r2SCAN predicts that Sc2CoPt (Fm-3m, cubic) has a volume dependence of the magnetic moment, ∂ln m/∂ln V of 1.13 and an inverse volume compressibility of 127 GPa.
r2SCAN+U+rVV10 predicts that RbCo2RhCl8 (R-3) has an in-plane (ab) hole effective mass of 4.8 m_0 and a hole effective mass along the c axis of 5.6 m_0.
r2SCAN predicts that LaRh2B2C (I4/mmm, tetragonal) has a bare plasma frequency ω_pl of 4.45 eV, a square root of the mean-square Fermi velocity of 5.54 ×10⁵ m/s, a ρλ of 14.5 ×10⁻¹⁶ Ω m², a lowest plasma frequency ω_p of 3.60 eV, a maximum plasma energy ħω_p of 4.81 eV and a resistivity–mean free path product along the best axis of 12.6 ×10⁻¹⁶ Ω m².
r2SCAN+U predicts that K2NiPd2O6 (C2/m, monoclinic) has an effective mass of holes at 7° to the a-axis of 12 m_0 and a b-axis hole effective mass of 18 m_0.
r2SCAN predicts that Fe2Ni6Pt (C2/m) has a N(E_F) of 0.84 per eV per atom.
r2SCAN+rVV10 gives chromic anhydride (Pmc21, orthorhombic) a shortest Cr–O bond length of 1.57 Å.
r2SCAN gives monoclinic cobalt diantimonide (P21/c, monoclinic) an interband ε_2 at 3 eV of 31 and an interband ε_2 at 5 eV of 9.9.
r2SCAN+rVV10 gives MnThTe3 (Cmcm) an E_f of -1.10 eV/atom.
r2SCAN gives TiRuRh2 (P4/mmm, tetragonal) an absolute value of the nuclear quadrupole coupling constant of ruthenium of 4.78 MHz, a position of the highest-frequency peak in the ruthenium NQR spectrum of 1.44 MHz, a V_zz(Rh) of -3.47 ×10²¹ V/m² and a η_Q(Rh) of 0.93.
r2SCAN+U gives NiTeO4 (Imma, orthorhombic) an elastic shear modulus of 50.2 GPa, an E of 126 GPa, a Poisson's ratio ν of 0.25, a mass density of 5.29 g/cc, an inverse volume compressibility of 78.3 GPa and an elastic anisotropy index Aᵁ of 1.4.
r2SCAN+U predicts that RbYbCoO3 (Cmcm) has a V/N of 16.6 Å³/atom.
r2SCAN predicts that Y2NiIrB2N2 (P-4m2, tetragonal) has a spectral extent of optical hyperbolicity of 0.00 eV and an average interband ε₂ between 800 and 2500 nm of 14.
r2SCAN+rVV10 predicts that Li2HgSiTe4 (I-42m, tetragonal) has a shortest Si–Te bond length of 2.52 Å, a shortest Li–Te bond length of 2.70 Å and a shortest Hg–Te bond length of 2.86 Å.
r2SCAN+rVV10 gives C14H19NO4S (P21, monoclinic) a distance to the convex hull of 162 meV atom⁻¹, an E_coh per atom of 4.68 eV/atom and a mass density of 1.44 g/cc.
r2SCAN gives KAg3Cd(CN)6 (P312, trigonal) a per-atom electron population of the occupied C(2p) states of 2.5, an occupied C 2p band center relative to the valence band maximum of -3.44 eV, a per-atom electron population of the occupied N(2p) states of 3.7 and an occupied N 2p band center relative to the valence band maximum of -3.42 eV.
r2SCAN gives La3ScNi8 (R3m, rhombohedral) a bare plasma frequency ω_pl of 2.72 eV, a square root of the mean-square Fermi velocity of 3.00 ×10⁵ m/s, a ρλ of 21.0 ×10⁻¹⁶ Ω m², a lowest plasma frequency ω_p of 2.46 eV, a maximum plasma energy ħω_p of 2.84 eV and a resistivity–mean free path product along the best axis of 19.5 ×10⁻¹⁶ Ω m².